Within r2SCAN+rVV10, a (001)-oriented surface of rutile RuO₂ (6.2-Å-thick slab) (remark: doubtful: it includes the strain energy of another functional's geometry) is found to have a surface energy of 2.2 J/m2. A (100)-oriented surface of LaRhGe₃ [I4mm, no. 107] (6.6-Å-thick slab) was studied in r²SCAN, where its surface energy equals 1.0 J/m2. A (001)-oriented surface of fcc Rh (17.2-Å-thick slab) was studied in PET-MAD-S 1.6 (machine-learned potential), where its surface energy equals 2.6 J/m2. Within PET-OMAD-S (machine-learned potential), a (112̄0)-oriented surface of PtSeTe [P3m1, no. 156] (9.8-Å-thick slab) is found to have a surface energy of 1.0 J/m2. As measured, Si3N4 (phase not stated) has a mean surface energy of 1.8 J/m² (powder, clean, not oxidised). Within SevenNet-0 (machine-learned potential), the (0001) surface of beta-Si3N4 [P63/m] (5.9 Å film) is found to have a surface energy of 2.6 J/m2. Within PBEsol, the (10-10) surface of Mg10CdPb [P-62m] (9.5 Å film) is found to have a surface energy of 0.7 J/m2. Within PET-OMat-S (machine-learned potential), the (11-20) surface of CdHgSe2 [P3m1] (6.6 Å film) is found to have a surface energy of 0.2 J/m2. A (112̄0)-oriented surface of InBP₂ [R3m, no. 160] (5.4-Å-thick slab) was studied in optB88-vdW (remark: doubtful: it includes the strain energy of another functional's geometry), where its surface energy equals 0.3 J/m2. When TiO2 (rutile, P42/mnm) is measured, the mean surface energy is 2.2 J/m² (calorimetry). Within r²SCAN, a (100)-oriented surface of rutile (TiO₂) (6.9-Å-thick slab) (remark: doubtful: it includes the strain energy of another functional's geometry) is found to have a surface energy of 1.1 J/m2. Within CHGNet 0.3.0 (machine-learned potential), a (010)-oriented surface of Ge₂STe [Cm, no. 8] (9.9-Å-thick slab) is found to have a surface energy of 0.1 J/m2. Within PBE, a (110)-oriented surface of Mo₅As₄ [I4/m, no. 87] (6.8-Å-thick slab) is found to have a surface energy of 1.1 J/m2. The (110) surface of L10 NiFe [P4/mmm] (5.2 Å film) was studied in r²SCAN (remark: doubtful: it includes the strain energy of another functional's geometry), where its surface energy equals 2.5 J/m2. A (112̄0)-oriented surface of Al₄P₃As [R3m, no. 160] (9.8-Å-thick slab) was studied in LDA (remark: doubtful: it includes the strain energy of another functional's geometry), where its surface energy equals 1.0 J/m2. Within r2SCAN+SOC, the (110) surface of WMoSi4 [Imma] (7.8 Å film) (remark: doubtful: it includes the strain energy of another functional's geometry) is found to have a surface energy of 2.6 J/m2. As measured, SiO2 (amorphous) has a mean surface energy of 0.26 J/m² (296 K, total surface energy, anhydrous, heat of solution). Within WC, a (010)-oriented surface of SiO₂ [Cc, no. 9] (4.3-Å-thick slab) (remark: doubtful: it includes the strain energy of another functional's geometry) is found to have a surface energy of 0.5 J/m2. Within revTPSS, a (112̄0)-oriented surface of Al₄P₂AsSb [R3m, no. 160] (8.1-Å-thick slab) (remark: doubtful: it includes the strain energy of another functional's geometry) is found to have a surface energy of 0.7 J/m2.